According to r2SCAN, interstitial Li at the Ga core of the Lomer edge dislocation in GaP [F-43m] (Burgers vector 1/2⟨110⟩, line along ⟨110⟩, glide plane (001), core structure: 5/7 ring, one defect per 15.4 Å of line) (remark: the crystal between the cell's cores is strongly sheared) has a nearest-neighbor distance of Li in bulk, q = +1 of 2.39 Å and a Löwdin partial charge of Li in the bulk for the +1 charge state of 0.77 e.